Calculated properties

compound  symmetry  system  theory  remark  result
BaP10  Cmc2_1  temp. 600 K  r²SCAN  -  κ_L,a 2.3 W/(m·K); κ_lat (b axis) 0.41 W/(m·K); lattice thermal conductivity κ_l in the c direction 0.94 W/(m·K)
Ge2Ta2O8(SO4)  Cc  -  HSE06  -  optical dielectric constant 2.92; refractive index n 1.71; double refraction 0.040; optical reflectivity at photon energies below E_g 0.068; α_e 24.6 Å³ per formula unit
Hf2Se3S  P-3m1  -  r2SCAN+SOC  The undoped crystal's own electrons and holes change the coefficient by 10 μV/K or more up to 10¹⁹ per cm³ at 900 K, and the second set's often at heavier doping and lower temperature too. Those values hang on the gap, and on giving electrons and holes the same relaxation time. r2SCAN usually makes a gap too narrow. HSE06 gives these bands a gap of 1.05 eV  relaxation-time-normalized electrical conductivity of the undoped crystal parallel to the a axis at 600 K 0.0097 ×10¹⁸ per Ω m s; relaxation-time-normalized electrical conductivity of the undoped crystal parallel to the a axis at 900 K 0.19 ×10¹⁸ per Ω m s; c-axis electrical conductivity per relaxation time σ/τ of the undoped material at 600 K 0.0042 ×10¹⁸ per Ω m s; c-axis electrical conductivity per relaxation time σ/τ of the undoped material at 900 K 0.083 ×10¹⁸ per Ω m s
Ba3Lu4O9  R3  -  r²SCAN  -  mean coefficient of linear thermal expansion at 100 K 5.5 10⁻⁶/K; mean coefficient of linear thermal expansion at 200 K 8.0 10⁻⁶/K; mean coefficient of linear thermal expansion at 300 K 9.1 10⁻⁶/K; mean coefficient of linear thermal expansion at 400 K 9.7 10⁻⁶/K; mean coefficient of linear thermal expansion at 500 K 10.0 10⁻⁶/K; mean coefficient of linear thermal expansion at 700 K 10.2 10⁻⁶/K